Within PBEsol ΔSCF on r2SCAN+rVV10 geometries, a surface Ru atom (bonded to H and 9 Ru; 1.2 Å below the adsorbate-free surface's top heavy atom; one of 2 alike) beside intact adsorbed Hf(NEtMe)4 on O-precovered Ru(0001) (0.25 ML, hcp sites, 2×2) (adsorption density 0.57 nm⁻²) (remark: its lab check passed, but had no case like this) is found to have a Ru 3d5/2 core-level binding energy (CLBE, Fermi-level reference, aligned to one measured peak) of 279.60 eV and a Ru 3d5/2 chemical shift referenced to the substrate's own Ru 3d5/2 line of -0.40 eV.
A surface Hf atom (bonded to 6 O, and to Cl of the adsorbate; 2.0 Å below the adsorbate-free surface's top heavy atom; one of 3 alike) beside the adsorbed product of the step O-H* + WCl5 → O-WCl4* + HCl on hydroxyl-covered monoclinic HfO2(-111) with OH densities of 2.3 nm⁻² (terminal) and 2.3 nm⁻² (bridging) (adsorption density 0.76 nm⁻²) was studied in PBEsol ΔSCF on r2SCAN+rVV10 geometries (remark: its lab check passed, but had no case like this; the product may have lower forms; less sure for a transition metal in a compound), where its Hf 4f7/2 chemical shift referenced to the substrate's own Hf 4f7/2 line equals 0.11 eV.
Within a mean-field microkinetic model on RPBE//rev-vdW-DF2 (worse than guessing on published processes), MoCl4/H2/NH3 thermal ALD of Mo2N on Mo/N-terminated β-Mo2N(001) (doses: 10 Pa for 2 s then 100 Pa for 10 s then 100 Pa for 10 s, with 5 s purges) (remark: this model missed its lab check; the model lacks some of a nitride's states, so a lack of growth may be false; saturation is unsure, as dense layers rebuild the surface; no growth of Mo2N; that may be false, as this functional puts deposition too far uphill) is found to have a net Mo gain per ALD cycle at a substrate temperature of 400 °C of 0.011 atoms/nm² and a net N gain per ALD cycle at a substrate temperature of 400 °C of 0.0060 atoms/nm².
the Si–N bond-breaking reaction of SiF3-N(SiH3)2 (a cluster representing silicon nitride) with HF and acetic acid in water (extra explicit H2O: 3, etchant: 1 mol/L, preassociated, mechanism: associative) was studied in ωB97M-V/SMD//B3LYP-D4 (remark: this method missed its lab check; another of the molecules may react from a side branch more easily; ωB97M-V's Si-N barriers are far below those from measured etch rates), where its Δ‡G at 25 °C (greatest increase from the reactants or any preceding local minimum) equals 30.5 kJ/mol and its log10 of the Eyring rate constant per bond (s⁻¹) at 25 °C and 1 M preassociated etchant equals 7.5.
Within r2SCAN, an ordered alloy with Se substituting for 1 of 16 Si atoms in elemental silicon in Fd-3m (electrically neutral R3m cell of Si15Se, tensile test along [111], fully relaxed apart from the imposed strain) (remark: the cell distorts with no load, and only one orientation of that was followed; a metastable form, as the cell has a lower one with no load) is found to have a d(Si–Si) (most elongated Si–Si bond, tensile strain ε = 20%) of 3.102 Å.
Within HSE06 ΔSCF, an O atom (bonded to 1 Si at 1.63 Å and 1 Hf at 1.97 Å with an angle of 142°; 0.8 Å from the defect's centre; 0.8 Å into the amorphous SiO2 from the SiO2/Hf0.5Zr0.5O2 interface nearest the channel's lower face) at an O vacancy (charge 0; 0.8 Å into the amorphous SiO2 from the SiO2/Hf0.5Zr0.5O2 interface nearest the channel's lower face) in a stack of Hf0.5Zr0.5O2 on Si(001) with an interfacial SiO2 layer (remark: atoms' shifts narrowly missed their lab check; one small model of the interface; atoms move off their sites) is found to have an O 1s CLS vs. the same atom with the defect absent of -1.57 eV.
Within r2SCAN, Ge diffusion along the coincidence interface of Cu(111) with Ta-terminated WC-type TaN(0001) (4:3 supercell match, relative rotation 30°, with the strain (-0.6% and -0.6%) applied to TaN) (remark: this method missed its lab check; an idealized interface; may depend on the cell's width) is found to have a change in diffusion activation energy from bulk to boundary (direction of lowest activation energy) of -0.80 eV and a minimum Q_gb plus segregation energy, relative to lattice diffusion of -1.24 eV.
Within rev-vdW-DF2//r2SCAN+rVV10, SiMe3(NMe2) adsorbed on fluorinated α-Al2O3(0001), with 5.1 terminal F and 5.1 bridging F per nm² (not dissociated, surface concentration 0.73E14 cm-2) (remark: not checked against measurements; a bond of the surface opens) is found to have a binding energy to the surface (negative if bound) of -1.35 eV.
Within HISS, a missing Ga atom complexed with Hf on the Ga site in monoclinic gallia (on Ga bonded to 4 O at 1.84 Å on average and Ga bonded to 4 O at 1.84 Å on average, magnetization 2 μB per cell at charge +2 and 1 μB per cell at charge +1) (remark: one charge is never the lowest (negative U); the pair isn't bound at some charges) is found to have a total mass-weighted distortion ΔQ (+2/+1) of 6.84 amu^½ Å and a ΔR_max between charge states +2 and +1 of 0.67 Å.
Within LAK with a full core hole on r2SCAN geometries, an O atom (neighbours In at 2.08 Å (which has 4 O), In at 2.26 Å (4 O), In at 2.26 Å (6 O); 2.29 Å from the defect) at an O vacancy (charge 0; the missing O was bonded to 4 In; nearest metals In at 1.8 Å, In at 1.9 Å, In at 2.3 Å, In at 2.8 Å and Zn at 3.8 Å) in amorphous In-Ga-Zn oxide (In:Ga:Zn = 3:1:1) (1 eV broadening, energy scale calibrated to ZnO's measured peak) (remark: not checked against measurements; a learned potential made the glass; the structure isn't a minimum in HSE06; includes a lasting rearrangement of the glass) is found to have an O K-edge absorption cross section at the 1st of 4 peaks of 0.55 Mb, a cross section at the 2nd of 4 maxima in the O K-edge NEXAFS of 0.75 Mb, an oxygen K-edge X-ray absorption cross section at peak 3 of 4 of 0.61 Mb and an O K-edge absorption cross section at the 4th of 4 peaks of 0.62 Mb.
Ru at the coincidence interface of Mo(110) with Ta-terminated WC-type TaN(0001) (one solute atom per 1.05 nm², matched at 15:14 surface cells, rotated by 0.4°, TaN strained by 1.4% and -0.7%) was studied in PBEsol (remark: not checked against measurements; an idealized interface, with no sites tried inside the TaN), where its lowest segregation energy, referenced to a substitutional site in bulk Mo (negative values favour segregation) equals -0.58 eV.
Within ωB97X-D3(BJ), an intermediate species in the vapor-phase ligand exchange of MoHF5 with BH3 producing MoH2F4 and BH2F (spin singlet, new bonds made and old ones not yet broken, off-path) is found to have a r(Mo–F) of the scissile bond of 2.14 Å, a bond order (Mayer) of the Mo–F bond broken on going from reactants to products of 0.32, a r(B–H) of the scissile bond of 1.37 Å, a bond order (Mayer) of the B–H bond broken on going from reactants to products of 0.45, a Mo-H internuclear distance for the bond formed in going from reactants to products of 1.84 Å and a Mayer bond order (MBO) of the Mo–H bond created during the reaction of 0.51.